First-principles data

Within r2SCAN+rVV10, a slab model of the tetragonal ZrO2 (001) surface (P42/nmc, free-standing, 6 cation layers) (indexed in a 3.6 × 3.6 × 5.2 Å basis, double-sided HCl adsorption, 2 per side per 26 Å² cell) (remark: not checked against measurements; the bare film is only metastable) is found to have an energy change from the bare film (per HCl taken up, negative if favorable) of -1.482 eV. a free-standing wurtzite (P6_3mc) ZnO(0001) slab with 6 cation layers (p(2×2), 1 extra O²⁻ on the + face and 1 O²⁻ vacancies on the − face per 36 Å² cell) was studied in LDA on r2SCAN+rVV10 geometries (remark: not checked against measurements; unsure, as the film's gap is nearly or fully closed in r2SCAN+rVV10; the bare film is only metastable), where its energy change from the bare film (per pair of charges put on the faces, negative if favorable) equals -0.065 eV. a freestanding HfO2 membrane with (100) faces and 6 cation layers, derived from the polar oIII polymorph (Pca2_1) (polar c axis, coverage of 2 NH3 per 25 Å² on each face) was studied in r2SCAN on r2SCAN+rVV10 geometries (remark: not checked against measurements; the bare film is only metastable; it may have no barrier to the lower form; only metastable), where its energy change from the bare film (per NH3 taken up, negative if favorable) equals -0.903 eV. Within r2SCAN+rVV10, a slab model of the tetragonal Hf0.5Zr0.5O2 (110) surface (P42/nmc, free-standing, 8 cation layers) (indices based on a 3.6 × 3.6 × 5.2 Å unit cell, layered Hf/Zr ordering, 2 adsorbed H2O per face, 26 Å² surface cell) (remark: this method missed its lab check; the bare film is only metastable; it may have no barrier to the lower form; only metastable) is found to have an energy change from the bare film (per H2O taken up, negative if favorable) of -1.883 eV.